Simulation summary

GGA-PBEsol run on Al4CoIrNi2 (Pmmm, orthorhombic) finished: magnetic moment = 0.07 μ_B/atom
GGA-PBEsol run on CuMnPt12Ta2 (I4/mmm, tetragonal), biaxial ε∥ = +1%, (001) plane finished: magnetic moment = 0.28 μ_B/atom
rVV10 run on As10Fe4O22Pb (P-1, triclinic), +1% biaxial strain in (001), no Poisson relaxation (remark: not the ground state) finished: magnetic moment = 0.54 μ_B/atom
GGA-PBEsol run on L10 FeNi, [001]–[110] shear strain: +6.75% finished: magnetic moment = 1.58 μ_B/atom [experiment: unstrained Fe0.5Ni0.5 (alloy, Fm-3m): saturation moment per atom 1.56 μB (single crystal, 300 K, disordered, volume magnetization)]